Calculated properties

| Compound | Symmetry | Case | Method | Remark | Result |
|---|---|---|---|---|---|
| Sc3Pt2 | - | (10-10) film, about 12 Å thick, with Ni for the outermost Pt | GGA-PBEsol | - | density of states N(E) averaged over approximately EF ± 0.2 eV 0.906 states/eV per atom |
| TiNb2Ru3 | P-3m1 | (11-20) surface, 8.8 Å film | AM05 | doubtful | density of states N(E) averaged over approximately EF ± 0.2 eV 0.647 states/eV per atom |
| Cu4Pt5(100) | I4/mmm, no. 139 | d_slab = 8.1 Å | MGGAC | - | density of states N(E) averaged over approximately EF ± 0.2 eV 0.879 states/eV per atom |
| Au5Co | - | (101)-oriented film, slab thickness ca. 11 Å, Miller indices {331} in the underlying cubic lattice, Zn substitution at the outermost Au positions | HSE12 | - | density of states N(E) averaged over approximately EF ± 0.2 eV 0.248 states/eV per atom; spin polarization near EF -14.72 %; highest spin moment of any atom 2.481 Bohr magnetons |
| Sr2Ni4GeSi | P-3m1 | (10-10) surface, 7.0 Å film | HSE06 | - | density of states N(E) averaged over approximately EF ± 0.2 eV 0.404 states/eV per atom |
| AlCa2Si | - | (010)-oriented film, thickness: approx. 11 Å, indexing: ordered cell, substitution: Zr for outermost Ca | HSE06 | - | density of states N(E) averaged over approximately EF ± 0.2 eV 0.656 states/eV per atom |
| NbV2C | Cmcm | (010) surface, 4.4 Å film | r²SCAN | - | density of states N(E) averaged over approximately EF ± 0.2 eV 1.204 states/eV per atom |
| Au5Hf(100) | C2/m, no. 12 | d_slab = 17.6 Å | HSE06 | doubtful | density of states N(E) averaged over approximately EF ± 0.2 eV 0.329 states/eV per atom |
| Au2CuTa | - | (110)-oriented film, ≈8 Å thick, Au → Ag substitution at the outermost Au sites | GGA-PBEsol | - | density of states N(E) averaged over approximately EF ± 0.2 eV 0.708 states/eV per atom |
| MoW2(100) | I4/mmm, no. 139 | d_slab = 11.0 Å | r²SCAN | - | density of states N(E) averaged over approximately EF ± 0.2 eV 0.885 states/eV per atom |
| MgPdZnZr(110) | F-43m, no. 216 | d_slab = 4.6 Å | r²SCAN | - | density of states N(E) averaged over approximately EF ± 0.2 eV 0.608 states/eV per atom |
| AgAuBaMg2(100) | I4mm, no. 107 | d_slab = 4.5 Å | r²SCAN | doubtful | density of states N(E) averaged over approximately EF ± 0.2 eV 0.483 states/eV per atom |
| Cr2V3(001) | I4/mmm, no. 139 | d_slab = 14.5 Å | r²SCAN | - | density of states N(E) averaged over approximately EF ± 0.2 eV 0.996 states/eV per atom |
| CaY2Cu | P4/mmm | (110) surface, 7.4 Å film | r²SCAN | - | density of states N(E) averaged over approximately EF ± 0.2 eV 0.913 states/eV per atom |
| CoPt2Ge4 | C2/m | (010) surface, 8.3 Å film | GGA-PBEsol | - | density of states N(E) averaged over approximately EF ± 0.2 eV 0.541 states/eV per atom |
| Sr3AuIn3Ge2 | P-62m | - | HSE06 | - | density of states N(E) averaged over approximately EF ± 0.2 eV 0.197 states/eV per atom |
| OPb2Ti6(10-10) | P-3m1, no. 164 | d_slab = 10.3 Å | vdW-DF2 | - | density of states N(E) averaged over approximately EF ± 0.2 eV 1.218 states/eV per atom |
| AgLa2Si2(010) | C2/m, no. 12 | d_slab = 4.4 Å | GGA-PBEsol | - | density of states N(E) averaged over approximately EF ± 0.2 eV 0.748 states/eV per atom |
| AlIrNiZr(110) | F-43m, no. 216 | d_slab = 8.8 Å | r²SCAN | - | density of states N(E) averaged over approximately EF ± 0.2 eV 0.622 states/eV per atom |
| Tl3Yb(111) | Pm-3m, no. 221 | d_slab = 8.2 Å | r²SCAN | - | density of states N(E) averaged over approximately EF ± 0.2 eV 0.660 states/eV per atom |
| BiHfZr(110) | I4mm, no. 107 | d_slab = 10.6 Å | GGA-PBEsol | - | density of states N(E) averaged over approximately EF ± 0.2 eV 1.170 states/eV per atom |
| C5Nb2Ta3 | Immm, no. 71 | - | optPBE-vdW | - | density of states N(E) averaged over approximately EF ± 0.2 eV 0.337 states/eV per atom |
| In3Te(11-20) | R-3m, no. 166 | d_slab = 8.2 Å | TM | - | density of states N(E) averaged over approximately EF ± 0.2 eV 0.405 states/eV per atom |
| Ga4MgYb(11-20) | P-6m2, no. 187 | d_slab = 8.7 Å | r²SCAN | - | density of states N(E) averaged over approximately EF ± 0.2 eV 0.692 states/eV per atom |